Task: estimate the DFT-PBEsol result for the (11-20) surface of CaAl2Si2 (P-3m1) (8.3 Å film).
Answer: conduction band minimum below the vacuum level 3.58 eV

Task: estimate the r²SCAN+D3(BJ) result for the (110) facet of CsCl-type CsBr (Pm$\bar{3}$m, No. 221) (15.0 Å slab).
Answer: conduction band minimum below the vacuum level 0.68 eV

Task: estimate the DFT-PBEsol result for the (11$\bar{2}$0) facet of Al1 As1 Ga1 N1 (P3m1, No. 156) (7.0 Å slab).
Answer: conduction band minimum below the vacuum level 3.99 eV

Q: What does DFT-r2SCAN give for the (111) facet of Cs$_2$SnI$_6$ double perovskite (20.0 Å slab)?
A: The conduction band minimum below the vacuum level is 5.39 eV.